Simulation summary

Task: estimate the rev-vdW-DF2//r2SCAN+rVV10 result for the reaction 1/2 F2(g) → F(surface) on NiAl(110) surface carrying 13.0 adsorbed fluorine atoms per nm², with no adsorbates beforehand (surface unit cell of 0.92 nm²) (remark: r2SCAN+rVV10 missed its lab check; a rebuilt layer, which a real surface needn't reach).
Answer: mean reaction energy (from zero up to this coverage) -4.27 eV and mean reaction energy (from 8.7 per nm² up to this coverage) -4.45 eV

Q: What does RPBE//r2SCAN+rVV10 give for the reaction O(surface) + 2 HCl(g) → 2 Cl(surface) + H2O(g) on a-TiO₂(101) (a = anatase), initially bare, with 2.6 O per nm² each replaced by 2 Cl (surface unit cell of 1.16 nm²) (remark: not checked against measurements)?
A: The mean reaction energy (from zero up to this coverage) is -0.34 eV and the mean reaction energy (from 1.7 per nm² up to this coverage) is -0.31 eV.